Computed values

compound	space group	system	method	remark	result
monoclinic zirconia	-	Ta_Zr-Y_Zr, defect charge +1, electron spin 1/2, point symmetry ~C1	PBEsol on HSE06 geometries	-	total spin-up minus spin-down population of the O atoms 1.05 electrons; total spin-up minus spin-down population of the Ta atoms 0.00 electrons; total spin-up minus spin-down population of the Y atoms 0.00 electrons; total spin-up minus spin-down population of the Zr atoms -0.05 electrons
cubic yttrium oxide	No. 206	Zr_Y-V_Y, charge state -1, total spin 1/2, Y sites with CN = 6 (avg. Y–O 2.28 Å) and CN = 6 (avg. 2.28 Å), point group ≈ C1	HSE06	this charge is never the stable one	total spin-up minus spin-down population of the O atoms 1.02 electrons; total spin-up minus spin-down population of the Y atoms -0.02 electrons; total spin-up minus spin-down population of the Zr atoms 0.00 electrons
antiferrodistortive strontium titanate	-	Zn_Ti, defect charge -1, electron spin 1/2, point symmetry ~C1	DD-PBE0 on HSE06 geometries	this charge is never the stable one; some of the distortion may be the host's own	total spin-up minus spin-down population of the O atoms 1.03 electrons; total spin-up minus spin-down population of the Sr atoms -0.01 electrons; total spin-up minus spin-down population of the Ti atoms -0.04 electrons; total spin-up minus spin-down population of the Zn atoms 0.02 electrons
rutile titanium dioxide	-	Re_Ti, charge 0, spin 3/2, about D2h symmetry	PBEsol on HSE06 geometries	-	total spin-up minus spin-down population of the O atoms 0.64 electrons; total spin-up minus spin-down population of the Re atoms 1.77 electrons; total spin-up minus spin-down population of the Ti atoms 0.58 electrons